Computed values

AlGaMn$_4$B$_4$ (C2/m, #12) by PBE => total magnetic moment per atom 0.2 μB per atom
15R-ZnS, biaxially strained by -2% in the (0001) plane by PBE => harmonic average of the effective mass of holes over crystal directions 0.426 m₀, strain energy per atom 8.030 meV/atom, mean in-plane normal stress in the tension-positive convention -3.093 GPa [expt.: unstrained ZnS (wurtzite, P63mc): hole mass = 0.6 m_e]